Calculated properties

With r²SCAN ΔSCF on r²SCAN+rVV10 geometries, we obtain for a surface Cu atom (bonded to H and 9 Cu, and to Si of the adsorbate; 0.1 Å above the adsorbate-free surface's top heavy atom; one of 2 alike) beside intact adsorbed (di-sec-butylamino)silane on bare Cu(111) (coverage 1.14 per nm²) (remark: its lab check passed, but had no case like this) an E$_{B}$(Cu 2p3/2) (E$_{F}$ = 0, calibrated to one experimental line) of 933.32 eV, a ΔBE(Cu 2p3/2) vs. the substrate peak of 0.51 eV, a Cu 2p3/2 XPS shift due to initial-state effects, measured from the substrate's own peak of 0.71 eV and a final-state relaxation term in BE(Cu 2p3/2) − BE(substrate Cu 2p3/2) of -0.20 eV.